Simulation summary

With PET-OMAD-S (machine-learned potential), we obtain for Sc2AlGaN4 in C2/m (-1.2% biaxial strain in the (001) plane) an average volume per atom of 9.9 Å^3/atom. With LAK, we obtain for InGeSbTe3 in P3m1 (remark: doubtful: it relaxed to a cell whose proportions differ from the given one's by over 8%) an average volume per atom of 35.5 Å^3/atom.